MEAM (force field) run on MnCoFe2 (R3m), biaxially strained by -1.5% in the (0001) plane finished: volume = 11.5 Å³/atom